Simulation summary

| Compound | System | Method | Remark | In(attacked)–O(leaving) distance [Å] | r(In_attacked–S_molecule) [Å] | Separation of the migrating hydrogen from the molecule-derived sulfur [Å] | r(leaving O···transferred H) [Å] |
|---|---|---|---|---|---|---|---|
| vitreous In₂O₃ | reaction In-O + H2S → In-SH + H-O of one molecule with one In-O bond, at one 2.36 Å bond picked for a low transition state, with the attacked In bonded to 6 O, and the leaving O to 4 In at angles of 93°, 93° and 134° to the bond, in the product | r2SCAN+rVV10 | a learned potential made the glass; other bonds change too; the molecule falls apart with no barrier | 3.36 | 2.56 | 2.21 | 0.99 |